DFT results

Task: estimate the SOGGA result for perovskite LuGaO<sub>3</sub> (remark: doubtful: it includes the strain energy of another functional's geometry).
Answer: formation energy -2.75 eV per atom

Task: estimate the r²SCAN result for the Hf<sub>3</sub>NbAl<sub>2</sub>(10-10) surface (space group P-3m1) (8.3 Å slab).
Answer: mean distance to the nearest neighbour 2.793 Å, distance between the film's outermost nuclei 6.772 Å and shortest distance between two atoms 2.780 Å

Task: estimate the HSE06 result for the Ca<sub>2</sub>VIr<sub>3</sub>(10-10) surface (space group P6<sub>3</sub>/mmc) (9.5 Å slab).
Answer: work function 3.03 eV

Q: What does r²SCAN give for a neutral missing arsenic atom (v<sub>As</sub>) (next to 3 Al and 1 In) in InAl<sub>5</sub>N<sub>4</sub>As<sub>2</sub> (space group R3) (48-site supercell)?
A: The mean outward shift of the defect site's first shell of neighbours is -0.196 Å and the largest shift of a host atom is 0.319 Å.